DFT results

amorphous multicomponent oxide with In, Ga and Zn cations in a mole ratio of 1:3:2, O atom (neighbours Ga at 1.83 Å (which has 3 O), Zn at 1.88 Å (5 O), In at 2.25 Å (6 O); 2.89 Å from the defect) at an O vacancy (charge +1; the missing O was bonded to 2 Ga and 1 Zn; nearest metals Ga at 1.7 Å, Ga at 1.7 Å, Zn at 2.6 Å, Ga at 3.3 Å and Zn at 3.5 Å)
functional: LAK on r2SCAN geometries
remark: not checked against measurements; a learned potential made the glass; this form is never the stable one in HSE06
isotropic ¹⁷O hyperfine coupling: -34.5 MHz
principal ¹⁷O hyperfine value (smallest in size): -24.7 MHz
principal ¹⁷O hyperfine value (middle in size): -24.9 MHz
principal ¹⁷O hyperfine value (largest in size): -53.9 MHz

Ti2Rh [#139], (111)-oriented single crystal, current in the (111) plane at 90° to [1-10], completely diffuse boundary scattering at the surfaces
functional: r2SCAN + a Boltzmann size-effect model
remark: not checked against measurements; its bulk resistivity comes from a calculation that missed its lab check
square-wire resistivity at 295 K (5 nm wide): 70.0 μΩ cm
square-wire resistivity at 295 K (10 nm wide): 42.0 μΩ cm
square-wire resistivity at 295 K (20 nm wide): 27.8 μΩ cm

gas-phase reaction cyclo[CH2CH2CH2CHCH] → CpH + H2
functional: rev-vdW-DF2//PBE0-D3(BJ)
remark: not checked against measurements
reaction enthalpy at 298 K: 85.1 kJ/mol

gas-phase dissociative electron attachment e⁻ + GeH3(OtBu) → GeH2(OtBu) + H⁻
functional: B2GP-PLYP-D3(BJ)//ωB97X-D3(BJ)
remark: not checked against measurements
thermochemical threshold energy at 0 K: 2.92 eV

Σ31 (651)[-111] symmetric tilt grain boundary in fcc Cu
functional: PBEsol + Landauer transport
remark: the same calculation in r2SCAN missed its lab check
specific resistance: 0.0928 fΩ m²
mean electron reflection probability: 9.78 %
Landauer conductance per area: 1.053 ×10¹⁵ S/m²

the Σ5 (210)[001] symmetric tilt grain boundary in fcc Al, pulled along its normal at 0 K with the lateral lattice held, 32-site bicrystal 4.0 Å across at its narrowest with boundaries 15 Å apart, 450 eV cutoff, strain counted from the clean bicrystal's length, tension positive
functional: DFT-PBEsol
normal stress (at 0% strain): 0.1 GPa
normal stress (at 3% strain): 3.0 GPa
normal stress (at 6% strain): 5.5 GPa
normal stress (at 9% strain): 7.4 GPa
normal stress (at 12% strain): 8.3 GPa
normal stress (at 15% strain): 9.1 GPa

dissociation of adsorbed MoOCl4 into adsorbed MoOCl3 and Cl on Mo(110)
functional: rev-vdW-DF2
remark: this method missed its lab check; the saddle has no imaginary mode on a rigid slab; it probably has a faster way to split; the saddle is mainly another motion than the bond's breaking
activation barrier from the adsorbed reactant: 0.00 eV
energy of the transition state relative to the gas-phase reactant: -6.07 eV

amorphous InGaZnO4 film surface with an areal OH density of 6.9/nm², bis(ethylcyclopentadienyl)ruthenium adsorbed on a full inhibitor layer of butanethiol (bound by BuSH + OH* → C4H9S* + H2O; 5.2 per nm²), 1.16 nm² periodic slab model
functional: r2SCAN+rVV10
remark: one patch of a glass that a learned potential made; the slab has a lower form
shortest distance from the molecule's H to an inhibitor's H: 2.27 Å
height of the precursor's Ru above the undisturbed layer's top heavy atom: 1.5 Å
net Bader charge of the adsorbed molecule: 0.01 e

interstitial O in amorphous In-Ga-Zn oxide (In:Ga:Zn = 5:1:3), at a site where it rests at charge 0 as a peroxide ion, with O bonded to Zn at 2.03 Å, In at 2.18 Å, In at 2.65 Å, and O bonded to In at 2.10 Å, In at 2.16 Å
functional: DD-PBE0
remark: a learned potential made the glass; not checked against measurements, and a related check on crystals missed; one site in one model
transition level below conduction band (0/-2): 0.98 eV
transition level above valence band (0/-2): 2.02 eV

titanium disilicide [#70], mode I cleavage on (101), C54 phase, b < a < c, cleaved at the 1.03 Å interlayer spacing, both surfaces Si-terminated
functional: DFT-r2SCAN
rigid separation energy (at a rigid opening of 1.4 Å): 3.383 J/m²
rigid separation energy (at a rigid opening of 1.9 Å): 3.901 J/m²
rigid separation energy (at a rigid opening of 2.6 Å): 4.145 J/m²
rigid separation energy (at a rigid opening of 3.6 Å): 4.238 J/m²
rigid separation energy (rigidly separated, far apart): 4.279 J/m²

amorphous Ta2O5 film surface with an areal OH density of 4.7/nm², reaction OH* + aniline → NHPh* + H2O, 1.27 nm² slab cell, gas phase at 10 Pa
functional: transition-state theory on optB88-vdW//r2SCAN+rVV10
remark: r2SCAN+rVV10 missed its lab check on sticking probabilities; one patch of a glass that a learned potential made; the slab has a lower form
log10 of the net rate per site in s⁻¹, ignoring competing reactions (150 °C): -2.7
log10 of the net rate per site in s⁻¹, ignoring competing reactions (250 °C): 0.1
log10 of the net rate per site in s⁻¹, ignoring competing reactions (350 °C): 0.3
log10 of the net rate per site in s⁻¹, ignoring competing reactions (450 °C): 0.1

bare amorphous Al2O3, RuO4 adsorbed, 1.11 nm² cell
functional: r2SCAN+rVV10
remark: one patch of a glass that a learned potential made
change in the cell's dipole moment on adsorption (positive if its positive end points outward): 0.02 e Å
zero-point correction to the adsorption energy: 0.05 eV
harmonic entropy of adsorption (250 °C, 1 bar): -181 J/(mol K)

aqueous half-reaction [V(OH)(H2O)5]²⁺ + H⁺ + e⁻ ⇌ [V(H2O)6]²⁺
functional: r2SCAN-D4/SMD//B3LYP-D4 with no outer waters
remark: the same calculation in ωB97M-V/SMD missed its lab check; the method's mean absolute error on like measurements is 0.26 V
standard reduction potential vs SHE: -0.08 V

gas-phase reaction Al(CH2CHCH2)(N(CH3)2)2 → AlH(CH2CHCH2)(N(CH3)2) + CH3NCH2
functional: CCSD(T)//PBE0-D3(BJ)
remark: the same calculation in ωB97M-V missed its lab check on main-group barriers
activation enthalpy at 298 K (one step): 173.2 kJ/mol

amorphous multicomponent oxide with In, Ga and Zn cations in a mole ratio of 3:1:2, O atom (bonded to 1 In, 1 Ga and 1 Zn; 2.76 Å from the defect) at an O vacancy holding two H (charge 0; as two H on metals; the missing O was bonded to 4 In; nearest metals In at 1.9 Å, In at 2.2 Å, In at 2.4 Å, In at 2.4 Å and Ga at 3.4 Å)
functional: HSE06 on r2SCAN geometries
remark: such values missed their lab check; a learned potential made the glass
quadrupole coupling C_Q of ¹⁷O: 4.27 MHz

water attack on cluster-modeled SiO2 (SiF3-OSiF3) with Si-O bond rupture in aqueous solution, associative mechanism, in pure water, 3 extra water molecules treated explicitly
functional: ωB97M-V/C-PCM//B3LYP-D4
remark: this method missed its lab check
Gibbs energy of the reactant complex relative to the separated reactants (25 °C): 18.9 kJ/mol
Gibbs energy of the first transition state relative to the separated reactants (Si-O forms, 25 °C): 24.0 kJ/mol
Gibbs energy of the first intermediate relative to the separated reactants (adduct, 25 °C): 0.7 kJ/mol
Gibbs energy of the second intermediate relative to the separated reactants (adduct, 25 °C): 8.4 kJ/mol
Gibbs energy of the third transition state relative to the separated reactants (Si-O breaks and H transfer, 25 °C): 25.3 kJ/mol
Gibbs energy of the product complex relative to the separated reactants (25 °C): 16.7 kJ/mol

gaseous GaMe2(NEtMe), name: (ethylmethylamido)dimethylgallium
functional: ωB97M-V//ωB97X-D3(BJ)
remark: not checked against measurements
adiabatic ionization energy: 7.33 eV

gaseous Te(SiH3)Cl, name: chloro(silyl)tellurium
functional: ωB97X-D3(BJ)
zero-point energy: 0.724 eV
lowest harmonic wavenumber: 94 cm-1
highest harmonic wavenumber: 2281 cm-1

carbon [#227], shear plane (111), shear direction [11-2], constant isotropic confining pressure 8 GPa, all other stresses relaxed, stress and strain zeroed after pressurization
functional: DFT-PBEsol
remark: not checked against measurements
ideal shear strength (first peak of the true stress): 94.7 GPa
engineering shear strain at the peak stress: 31.5 %

amorphous TiO2 with 4.1 OH per nm², reaction O-H* + Ru(EtCp)2 → O-Ru(EtCp)* + EtCpH (Ru(EtCp)2 = bis(ethylcyclopentadienyl)ruthenium) at a full inhibitor layer of pyridine (bound by pyridine + H* → C5H6N*; 1.4 per nm²), 1.46 nm² cell
functional: optB88-vdW//r2SCAN+rVV10
remark: not checked against measurements; one patch of a glass that a learned potential made; the reference layer relaxed to a lower form
transition-state energy (relative to the separated reactants): 0.98 eV
activation barrier (from the adsorbed state): 2.17 eV
shift of the transition-state energy by the inhibitor (inhibited less uninhibited surface, each at its best site): 0.95 eV
reaction energy (from the separated reactants to the adsorbed products): 0.19 eV
reaction energy (from the separated reactants to the separated products): 1.27 eV

amorphous multicomponent oxide with In, Ga and Zn cations in a mole ratio of 1:2:1, O atom (bonded to 2 Ga and 1 Zn; 2.87 Å from the defect) at interstitial H (charge -1; as a hydroxyl; nearest metals Zn at 2.5 Å, Zn at 2.5 Å, Zn at 2.5 Å, Ga at 3.2 Å and Ga at 3.2 Å)
functional: HSE06 on r2SCAN geometries
remark: such values missed their lab check; a learned potential made the glass; metals trap two of the electrons, and in HSE06 such forms are almost never as stable as charge +1; includes a lasting rearrangement of the glass
quadrupole coupling C_Q of ¹⁷O: 5.18 MHz

4H-carborundum, Pd-for-Si substitution, Si_h site, net magnetic moment 1 μB when the charge is +1 and 2 μB when it is 0
functional: DFT-r2SCAN
remark: this method missed its lab check
transition level above valence band (+1/0): 0.68 eV
transition level below conduction band (+1/0): 1.92 eV

Al2Ti [Cmmm], interstitial Ti, with the a axis shorter than b
functional: r2SCAN + defect scattering theory
remark: not checked against measurements
residual resistivity in the dilute limit (averaged over directions): 47.1 μΩ cm per at.%
residual resistivity in the dilute limit (along a): 30.6 μΩ cm per at.%
residual resistivity in the dilute limit (along b): 38.9 μΩ cm per at.%
residual resistivity in the dilute limit (along c): 71.8 μΩ cm per at.%

the aqueous cleavage of the Ge-H bond of GeH(GeH3)2-H (a cluster model of germanium) by OH⁻, 4 further explicit waters, etchant at 1 mol/L, direct path with no adduct
functional: ωB97M-V/SMD//B3LYP-D4
remark: this method missed its lab check
electronic energy of the reactant complex relative to the separated reactants: -26.9 kJ/mol
electronic energy of the intermediate relative to the separated reactants (with the bond broken and a new group on the center): 55.6 kJ/mol
electronic energy of the second transition state relative to the separated reactants (H transfer): 70.2 kJ/mol
electronic energy of the product complex relative to the separated reactants: -10.6 kJ/mol

Ca and Hf co-doped wurtzite GaN (8.33% and 8.33% of cation sites, respectively), (0001) layer biaxially strained by 0%, one quasi-random Ga40Ca4Hf4N48 structure, one polar domain
functional: DFT (LDA)
remark: not checked against measurements
elastic constant C11: 301 GPa
elastic constant C12: 137 GPa
elastic constant C13: 113 GPa
elastic constant C33: 301 GPa
elastic constant C44: 79 GPa

3-layer stack of BN in Ab Bc Ab stacking, stacking read from the bottom up, capitals denote anions, electrostatically doped in a symmetric double-gate geometry, carrier temperature 300 K, ions clamped
functional: rev-vdW-DF2 with spin-orbit coupling
remark: not checked against measurements
share of the carriers on layer 1 from the bottom with 3×10¹³ holes per cm²: 0.47
share of the carriers on layer 2 from the bottom with 3×10¹³ holes per cm²: 0.07
share of the carriers on layer 3 from the bottom with 3×10¹³ holes per cm²: 0.47
share of the carriers on layer 1 from the bottom with 1×10¹³ holes per cm²: 0.46
share of the carriers on layer 2 from the bottom with 1×10¹³ holes per cm²: 0.07
share of the carriers on layer 3 from the bottom with 1×10¹³ holes per cm²: 0.46

a parallel bilayer of PtSe2 on HfSe2 in AbC BcA stacking, sites lettered from the bottom, anions in capitals, strained to a common lattice
functional: HSE06-D3(BJ) on r2SCAN+rVV10 geometries
remark: not checked against measurements
electrostatic potential step (vacuum above minus below): -37.7 mV

InGaZnO4 (R3m) with Ge on 6.25% of the In sites (7.7×10²⁰ cm⁻³), crystal with Ga and Zn in separate layers, periodic array of neutral dopants, at the undoped r2SCAN lattice, no spin-orbit coupling
functional: DFT-r2SCAN
remark: not checked against measurements
Fermi level above the conduction band edge: 0.997 eV

a 3-atom Cu cluster on bare WC(0001), ending in W, lowest form found, unreacted with the surface
functional: RPBE
remark: the same calculation in r2SCAN+rVV10 missed its lab check
binding energy per atom against isolated adatoms (positive if bound): 0.11 eV
energy to detach one atom as an isolated adatom: 0.33 eV
energy per atom relative to the bulk metal: 0.02 eV
binding energy per atom against free atoms (positive if bound): 3.02 eV

fluorinated m-HfO2(-111) slab with 18.3 F atoms per nm² of surface, surface Hf atom (bonded to 4 F and 4 O; 2.2 Å below the adsorbate-free surface's top heavy atom; one of 2 alike) beside reacted HfI4 (split into HfI3 (on F) and I (on Hf)), areal coverage of 0.76 per square nanometer
functional: HSE06 ΔSCF on r2SCAN+rVV10 geometries
remark: its lab check passed, but had no case like this; the surface is metastable, as it has a lower form; its calibration, in a metal, may not carry over; other products may be lower; less sure, as electrons probably drifted into a level that the hole pulls down; less sure for a transition metal in a compound
core-level Hf 4f7/2 binding energy (from the vacuum level of the adsorbate-free surface, calibrated to one measured line): 24.86 eV

the gas-phase dissociative ionization e⁻ + Mo(CO)4(PMe3) → Mo(CO)3(PMe3) + CO⁺ + 2 e⁻
functional: ωB97M-V//ωB97X-D3(BJ)
remark: not checked against measurements
thermochemical threshold energy at 0 K: 15.77 eV

aqueous [TaF6]⁻, octahedral, singlet
functional: B3LYP-D4/C-PCM with 12 explicit outer waters
mean bond length from Ta to F: 1.925 Å
number of hydrogen bonds donated to the outer waters: 0.00
number of hydrogen bonds accepted from the outer waters: 5